- amorphous InGaZnO4 (cooled at 3 K/ps), O atom (bonded to 1 In, 1 Ga and 1 Zn; 3.27 Å from the defect) (the higher in coupling of 2 such) at an O vacancy (charge 0; the missing O was bonded to 1 In, 1 Ga and 2 Zn; nearest metals Zn at 1.4 Å, Zn at 1.7 Å, In at 2.3 Å, Ga at 2.7 Å and Ga at 3.1 Å): LAK on r²SCAN geometries (remark: such values missed their lab check; a learned potential made the glass; includes a lasting rearrangement of the glass) ¹⁷O NMR quadrupolar coupling parameter C_Q 3.67 MHz